DFT results

Within PET-OMat-S (machine-learned potential), an atomically thin sheet of WNbS3Se (-1.5% uniaxial strain in its plane, at right angles to a shortest lattice vector) is found to have an energy relative to the unstrained cell of 2.130 meV/atom and a uniaxial stress, positive in tension of -1.436 N/m.
Within PBE+D3(BJ), W3SnS5Se3 (P3m1) (-1.5% uniaxial strain along [11-20]) is found to have a lattice constant a of 3.259 Å, a lattice constant c of 25.27 Å, a density of 7.699 g/cm³, a mean distance to the nearest neighbour of 2.496 Å, a shortest distance from W to its first shell of neighbours of 2.423 Å and a longest distance from W to its first shell of neighbours of 2.536 Å.